DFT results

Calculations on BiSeI (010) (space group Pnma) (film 6.3 angstroms in thickness) with GGA-PBEsol yield an ionization potential of 5.48 eV. In the lab, BiSeI (Pnma) shows an ionisation energy of 6.3 eV (approximate, BiOI contamination on sample surface).

With GGA-PBE, we obtain for CsLaCdN₂ (100) (space group Cmc2₁) (film 3.7 angstroms in thickness) an ionization potential of 1.47 eV.

With MS2, we obtain for a (110) film of InAs (≈9-Å-thick layer) an ionization potential of 5.05 eV.

Calculations on a sheet of AgAlCl4 (space group C2/m) (1 layer) with LDA yield an ionization potential of 6.61 eV.